Computed values

- CoNi3SiPb3 [Pm]: PBEsol mean distance from the Pb site to its first shell of neighbours 2.823 Å
- Pb2SiC [Cm]: r2SCAN (remark: doubtful: the result may have an error that comes from the set-up or the analysis) mean distance from the Pb site to its first shell of neighbours 2.678 Å
- Pb6SiC5 [Cm]: r2SCAN mean distance from the Pb site to its first shell of neighbours 2.618 Å
- Pb2SeCTe5 [P3m1], under 2 GPa pressure: rev-vdW-DF2 (remark: doubtful: the result may have an error that comes from the set-up or the analysis) mean distance from the Pb site to its first shell of neighbours 3.131 Å
- GeCPb6 [Cm]: r2SCAN mean distance from the Pb site to its first shell of neighbours 3.053 Å